Computed values

BrCl2NaSn (P21/m) by r²SCAN+rVV10 → calculated band gap 2.84 eV